According to LDA, Ba₆GaBi₂ [No. 189] has a density of states within about 0.4 eV of the Fermi level of 0.986 states/eV per atom.